First-principles data

compound	symmetry	system	functional	remark	result
rhombohedral aluminum carbide	-	+3% strain applied along the [11-20] axis	PBEsol	-	energy relative to the unstrained cell 8.370 meV/atom; uniaxial stress, positive in tension 7.785 GPa
CuSiY	P-62m, hexagonal	-	PBEsol	doubtful	resistivity from phonons at 300 K (in the basal plane) 69.21 μΩ cm; resistivity from phonons at 300 K (along c) 28.27 μΩ cm; electron-phonon coupling constant λ 0.155; electrons' mean free path at 300 K 12.21 nm
In3SnZn2	P4/mmm, tetragonal	-	PET-MAD-S 1.6 (machine-learned potential)	-	lowest optical phonon at the zone centre (negative if imaginary) -33.49 cm⁻¹
B2LaPRh2	I4/mmm, tetragonal	-	PBEsol	-	density of states within about 0.2 eV of the Fermi level 0.122 states/eV per atom; shear modulus (Hill average) 36.82 GPa; Young's modulus (Hill average) 102.5 GPa; elastic constant C11 291.8 GPa; elastic constant C12 159.8 GPa; elastic constant C13 86.23 GPa
Ga3Mg2Ru	R-3m, rhombohedral	biaxially strained by -3% in the (0001) plane	r²SCAN	-	volume 15.7 Å³/atom
MoRh2Zn	I4/mmm	-	r²SCAN	-	resistivity from phonons at 300 K (in the basal plane) 23.30 μΩ cm; resistivity from phonons at 300 K (along c) 22.95 μΩ cm; electron-phonon coupling constant λ 0.331; electrons' mean free path at 300 K 6.951 nm
Ag2Al2SSe3	C2, monoclinic	-	PBEsol	-	hole mass (harmonic mean over directions) 0.405 m_e; shear modulus (Hill average) 17.90 GPa; Young's modulus (Hill average) 48.46 GPa; highest zone-centre vibration of the computed cell 410.5 cm⁻¹; energy of mixing from AgAlSe2 and AgAlS2 in the I-42d structure 2.482 meV/atom; Poisson's ratio (Hill average) 0.354
Cu2GeTe4Zn	I-4, tetragonal	-2% strain applied along the [100] axis	PBEsol	-	energy relative to the unstrained cell 1.355 meV/atom; uniaxial stress, positive in tension -0.827 GPa
Ga2NTi6	I4/mmm, tetragonal	-	r²SCAN	-	formation energy -0.76 eV/atom
Ta2ZrCN2	P3m1	-	PET-MAD-S 1.6 (machine-learned potential)	-	volume 11.4 Å³/atom
AuBa	P63/mmc, hexagonal	at the lattice parameters of BaIr	r²SCAN	-	resistivity times mean free path, ρλ (in the basal plane) 22.87 10⁻¹⁶ Ω m²; resistivity times mean free path, ρλ (along c) 12.15 10⁻¹⁶ Ω m²
CrFe2Pd2	Fmmm, orthorhombic	-	LDA	doubtful	calculated band gap 0.00 eV